DFT results

At the r2SCAN meta-GGA level, Sc3Cu4Ge2Si2 [Immm] shows a permittivity at 633 nm (ε1) of 8.2 and a permittivity at 633 nm (ε2) of 22.
At the r2SCAN meta-GGA level, Pd2Ag5Au4 [P2/m] shows a permittivity at 633 nm (ε1) of -9.8 and a permittivity at 633 nm (ε2) of 15.
At the r2SCAN meta-GGA level, ScMoAl [Amm2] shows a permittivity at 633 nm (ε1) of -2.0 and a permittivity at 633 nm (ε2) of 23.
At the r2SCAN meta-GGA level, Ca3NiZn3 [C2/m] shows a permittivity at 633 nm (ε1) of -8.9 and a permittivity at 633 nm (ε2) of 12.
According to r2SCAN meta-GGA, MgAu8Zn2 [C2/m] has a permittivity at 633 nm (ε1) of -15 and a permittivity at 633 nm (ε2) of 9.9.
According to r2SCAN meta-GGA, Ta2PdPt9 [P4/mmm] has a permittivity at 633 nm (ε1) of 4.1 and a permittivity at 633 nm (ε2) of 39.
According to r2SCAN+rVV10, La3P2Te [Immm] has a permittivity at 633 nm (ε1) of 10 and a permittivity at 633 nm (ε2) of 3.7.
At the r2SCAN+rVV10 level, CaLaY2Sb4 [P2/m] shows a permittivity at 633 nm (ε1) of 4.9 and a permittivity at 633 nm (ε2) of 7.6.
At the r2SCAN meta-GGA level, LaSc5In4 [P4/mmm] shows a permittivity at 633 nm (ε1) of -0.89 and a permittivity at 633 nm (ε2) of 22.
At the r2SCAN meta-GGA level, Sr2Al3Ge [Pmm2] shows a permittivity at 633 nm (ε1) of 12 and a permittivity at 633 nm (ε2) of 19.
At the r2SCAN meta-GGA level, SrLaCu2Si2 [P-3m1] shows a permittivity at 633 nm (ε1) of -2.0 and a permittivity at 633 nm (ε2) of 13.
According to r2SCAN meta-GGA, Ba6Ag5Zn [Cmmm] has a permittivity at 633 nm (ε1) of 2.1 and a permittivity at 633 nm (ε2) of 4.9.
At the r2SCAN meta-GGA level, Ca2Rh4GeSb3 [P-4m2] shows a permittivity at 633 nm (ε1) of -5.9 and a permittivity at 633 nm (ε2) of 11.
According to r2SCAN meta-GGA, Y6Rh5In [Immm] has a permittivity at 633 nm (ε1) of -3.5 and a permittivity at 633 nm (ε2) of 8.4.
At the r2SCAN meta-GGA level, La4In2O [I4/mmm] shows a permittivity at 633 nm (ε1) of -0.78 and a permittivity at 633 nm (ε2) of 15.
At the r2SCAN meta-GGA level, ordered Mg0.625Zn0.375 [Cmmm] shows a permittivity at 633 nm (ε1) of -33 and a permittivity at 633 nm (ε2) of 19.
According to r2SCAN meta-GGA, VGeAs [P4/nmm] has a permittivity at 633 nm (ε1) of 22 and a permittivity at 633 nm (ε2) of 24.
At the r2SCAN meta-GGA level, Ta3PtN [P21/m] shows a permittivity at 633 nm (ε1) of 3.7 and a permittivity at 633 nm (ε2) of 20.
According to r2SCAN meta-GGA, Y3Ni2Al9 [Immm] has a permittivity at 633 nm (ε1) of 2.9 and a permittivity at 633 nm (ε2) of 23.
At the r2SCAN meta-GGA level, Y3Ag4Al2 [C2/m] shows a permittivity at 633 nm (ε1) of -8.5 and a permittivity at 633 nm (ε2) of 11.
According to r2SCAN meta-GGA, Mg5CuIn4 [P4/mmm] has a permittivity at 633 nm (ε1) of -32 and a permittivity at 633 nm (ε2) of 18.
At the r2SCAN meta-GGA level, ZrRhSn [P-62c] shows a permittivity at 633 nm (ε1) of 14 and a permittivity at 633 nm (ε2) of 23.
At the r2SCAN meta-GGA level, Sr3Zn2In2Ge4 [P-3m1] shows a permittivity at 633 nm (ε1) of 12 and a permittivity at 633 nm (ε2) of 25.
At the r2SCAN+rVV10 level, SnTa3Te6 [P63/mcm] shows a permittivity at 633 nm (ε1) of 11 and a permittivity at 633 nm (ε2) of 10.